Computed values

Compound & System & Method & Remark & Result \\
\hline
6-layer WSe$_{2}$ with AbA BcB CaC AbA CaC BcB stacking & stacking notation starts at the bottom, capitals mark anions & rev-vdW-DF2 with spin-orbit coupling & not checked against measurements & fraction of the VBM state localized on layer 6 from the bottom 3 %; conduction band minimum at 0.56 of the way along Γ–K relative to the top vacuum level -4.094 eV; proportion of the conduction-band-edge state localised in layer 1 from the bottom 23 %; proportion of the conduction-band-edge state localised in layer 2 from the bottom 34 %; proportion of the conduction-band-edge state localised in layer 3 from the bottom 23 %; proportion of the conduction-band-edge state localised in layer 4 from the bottom 11 % \\
a 6-layer stack of BN in Ab Ca Ab Bc Ab Bc stacking & sites lettered from the bottom, anions in capitals & rev-vdW-DF2 with spin-orbit coupling & not checked against measurements & fraction of the VBM state localized on layer 6 from the bottom 0.00 %; E$_{CBM}$(M) − E$_{vac}$ (top side) -1.641 eV; proportion of the conduction-band-edge state localised in layer 1 from the bottom 2 %; proportion of the conduction-band-edge state localised in layer 2 from the bottom 9 %; proportion of the conduction-band-edge state localised in layer 3 from the bottom 21 %; proportion of the conduction-band-edge state localised in layer 4 from the bottom 49 % \\